DFT results

Compound	Space group	Functional	Enthalpy of formation [eV atom⁻¹]
Ba2SrCaAg	P4/mmm	r²SCAN	-0.07
AlB<sub>3</sub>P<sub>2</sub>As<sub>2</sub>	P3m1, trigonal	RPA@r²SCAN	-0.17